First-principles data

Q: What does LAK give for Pb substituting for Bi in Bi2Se3O10 [C2/c] (1 in 4)?
A: The calculated widest gap near the Fermi level is 3.521 eV and the calculated gap between filled and empty levels is 0.716 eV.

Task: estimate the DFT (PBEsol) result for orthorhombic Ti2Al3 [Fmmm, no. 69].
Answer: volume 15.8 Å³ per atom

Task: estimate the HSEsol result for monoclinic NiC4N2H8O4 [C2/m, no. 12].
Answer: net moment 0.11 μB per atom

Q: What does WC give for a (100)-oriented surface of tetragonal RbMgSb [P4/nmm, no. 129] (17.0 Å film)?
A: The ionization potential is 3.37 eV.

Task: estimate the SevenNet-0 (machine-learned potential) result for ScO2 [C2/m].
Answer: volume 10.9 Å³ per atom

Task: estimate the hybrid DFT (HSE06) result for a (100)-oriented surface of tetragonal LaNi2BiAs [P4/nmm, no. 129] (4.4 Å film) (remark: doubtful: the cells may differ in a second way, such as a distortion that only some of them made, so their differences needn't come from the stated change).
Answer: work function 4.13 eV

Task: estimate the rVV10 result for a sheet of rhombohedral Bi2PoSe2 [R3m, no. 160] (3 layers).
Answer: cleavage energy 0.60 J/m²

Task: estimate the TASK result for monoclinic Cs3Bi3S3TeSe2 [Cm, no. 8] (remark: doubtful).
Answer: hole mass (harmonic mean over directions) 0.942 m_e

Task: estimate the DFT (r2SCAN) result for a Sc_{i}^{0} center in orthorhombic LaScC [Pmmn, no. 59] (36-atom cell).
Answer: density of states within about 0.4 eV of the Fermi level 0.745 states/eV per atom

Task: estimate the BEEF-vdW result for tetragonal RuPt [P4/nmm, no. 129].
Answer: density of states within about 0.4 eV of the Fermi level 0.986 states/eV per atom

Q: What does DFT (LDA) give for a (110)-oriented surface of tetragonal Ti4IrAu [P4/mmm, no. 123] (4.3 Å film) (remark: doubtful: it includes the strain energy of another functional's geometry)?
A: The surface energy is 2.48 J/m².

Task: estimate the HSEsol result for a (10-10) film of GdLa2O3 (about 9 Å thick (on the ordered crystal's own axes)) (remark: doubtful: this k-mesh is coarse for a metal).
Answer: work function 2.98 eV